Calculated properties

## BiSbSe<sub>3</sub> in R3m, no. 160, R3m order with 50% unlike pairs
PW91 results
remark: doubtful: it includes the strain energy of another functional's geometry
energy relative to the R3m ordering with 33% unlike pairs: -3.635 meV atom⁻¹